Calculated properties

| Crystal | System | Theory | Remark | Result |
|---|---|---|---|---|
| gas-phase ion-pair formation e⁻ + SiMe2(NC4H8) → SiMe(NC4H8)⁺ + CH3⁻ + e⁻ | ligand: pyrrolidino | B2GP-PLYP-D3(BJ)//ωB97X-D3(BJ) | not checked against measurements | thermochemical threshold energy at 0 K 9.38 eV |
| gas-phase dissociative ionization e⁻ + Mo(tBu)F5 → MoF5⁺ + tBu + 2 e⁻ | - | ωB97M-V//ωB97X-D3(BJ) | not checked against measurements | thermochemical threshold energy at 0 K 11.11 eV |
| Mo_S in free-standing monolayer 2H-MoS2 | - | HSE06 hybrid DFT | such values missed their lab check | transition level above valence band (+1/0) 0.55 eV; transition level below conduction band (+1/0) 1.67 eV; transition level relative to the vacuum level (+1/0) -5.82 eV; transition level above valence band (0/-1) 1.62 eV; transition level below conduction band (0/-1) 0.61 eV; transition level relative to the vacuum level (0/-1) -4.76 eV |
| (101)-oriented α-cristobalite SiO2 with 4.9 single surface silanol groups per square nanometer | etch step (*O)2GeF2 + H2O(g) → (*O)GeF2(OH) + *OH (H2O breaking the Ge-O back bond; once the site has reacted with 1 HF; Ge in place of the reacting Si atom), 1.63 nm² cell | r2SCAN+rVV10 | charges from the smooth valence density | Bader charge of the reacting Ge atom at the transition state 2.64 e; Bader charge of the reacting H atom at the transition state 0.65 e |